crystal  system  theory  remark  harmonic wavenumber [cm-1]
alpha-cristobalite SiO2 (101) surface carrying 4.9 × 10¹⁴ single silanols/cm²  band of the rock of CH2 bonded to two C (the highest in wavenumber of 5 such; one mode per cell) at the reacting site after the step O-H* + Ir(EtCp)(cod) → O-Ir(cod)* + EtCpH (cod = 1,5-cyclooctadiene), simulation cell of 1.6 nm²  r2SCAN+rVV10  such values missed their lab check in r2SCAN+rVV10; the product may have lower forms  1093